Calculated properties

compound	case	method	remark	result
RuCl2(CO)3* → RuCl(CO)3* + Cl* on Ru(0001) precovered with 3.9 CH3/nm²	simulation cell of 1.02 nm² in the surface plane	RPBE//rev-vdW-DF2	-	energy of the activated complex relative to the reactant in the gas phase -1.78 eV; E_TS(covered) − E_TS(clean), both relative to the gas phase 0.90 eV
HCOOH* → COOH* + H* on Mo(110) precovered with 4.5 N(CH3)2/nm²	simulation cell of 1.12 nm² in the surface plane	r²SCAN+rVV10//rev-vdW-DF2	the same calculation in rev-vdW-DF2 missed its lab check on clean surfaces' barriers; the layer rearranges into a higher form than its reference, and a lower one may exist; any barrier to entering the layer is left out	energy of the activated complex relative to the reactant in the gas phase -0.95 eV